{"formula": "Zn₂TiZr₃N₂", "sg": "Pm, monoclinic", "xc": "DFT-PBEsol", "bulk modulus [GPa]": 140}
{"formula": "VNbCSn", "sg": "P-3m1", "xc": "DFT-PBEsol", "bulk modulus [GPa]": 167}
{"formula": "Ba₄SbTe₂Cl", "sg": "I4/mmm, tetragonal", "xc": "PET-MAD-S 1.6 (machine-learned potential)", "bulk modulus [GPa]": 28}
{"formula": "Al₃CuIrMo", "sg": "P2/m, monoclinic", "xc": "SevenNet-0 (machine-learned potential)", "bulk modulus [GPa]": 128}
{"formula": "Sc₂SiO₅", "sg": "Cmc2₁, orthorhombic", "xc": "DFT-PBEsol", "bulk modulus [GPa]": 138}
{"formula": "AlCuBaSi₂", "sg": "I-4m2, tetragonal", "xc": "SevenNet-l3i5 (machine-learned potential)", "bulk modulus [GPa]": 73}
{"formula": "GaZnCuSr", "sg": "R3m, rhombohedral", "xc": "PET-OMat-S (machine-learned potential)", "bulk modulus [GPa]": 42}
{"formula": "AlAu₅Mg", "sg": "P4/mmm, tetragonal", "xc": "DFT-PBEsol", "bulk modulus [GPa]": 129}
{"formula": "Cd₃STeSe", "sg": "Cm, monoclinic", "xc": "Stillinger-Weber (force field)", "bulk modulus [GPa]": 51}
{"formula": "BaSrMg4", "sg": "Imm2", "xc": "PET-OMat-S (machine-learned potential)", "bulk modulus [GPa]": 19}
{"formula": "PtNi₃Sc₄Sb₄", "sg": "P-43m, cubic", "xc": "DFT-PBEsol", "bulk modulus [GPa]": 117}
{"formula": "PtMg₂O₄", "sg": "Cmmm, orthorhombic", "xc": "DFT-PBEsol", "bulk modulus [GPa]": 116}
{"formula": "SnIn₂ZnN₄", "sg": "I-42m, tetragonal", "xc": "MACE-MPA-0+D3(BJ) (machine-learned potential)", "bulk modulus [GPa]": 139}
{"formula": "SnPd₅", "sg": "C2/m, monoclinic", "xc": "DFT-HSE06", "bulk modulus [GPa]": 169}
{"formula": "Al₆P₅Sb", "sg": "P3m1, trigonal", "xc": "DFT-PBEsol", "bulk modulus [GPa]": 79}
{"formula": "PdNi₃Si₈", "sg": "Pm-3m, cubic", "xc": "DFT-PBEsol", "bulk modulus [GPa]": 151}